{"formula": "fcc Rh Σ11 (113)[1-10] symmetric tilt grain boundary containing Cu solute", "case": "one solute per 0.84 nm² of GB, occupying the Rh site that is most compressed", "xc": "r2SCAN", "remark": "this method missed its lab check", "impurity segregation energy with respect to the substitutional position in bulk Rh (negative = attractive) [eV]": -0.06}